Calculated properties

KPtPaS3 (Cmcm) by r²SCAN shifted to the HSE06 gap → linear absorption coefficient (direct transitions, 589 nm) 8.9 per μm
Tl2VI4Br2 (C2/m) by r²SCAN+U+rVV10 shifted to the HSE06 gap → linear absorption coefficient (direct transitions, 589 nm) 8.5 per μm